Computed values

According to HSE06 on r2SCAN geometries, a Zn atom (bonded to 4 O; 2.72 Å from the defect) at interstitial H (charge -1; as H on metal; nearest metals Zn at 1.6 Å, Zn at 1.9 Å, In at 2.5 Å, Zn at 2.7 Å and In at 2.8 Å) in a-InGaZnO4 cooled at a rate of 3 × 10¹² K/s (remark: such values missed their lab check; a learned potential made the glass; usually not the lowest form at this charge; includes a lasting rearrangement of the glass) has a C_Q (e²qQ/h) of ⁶⁷Zn of 11.9 MHz.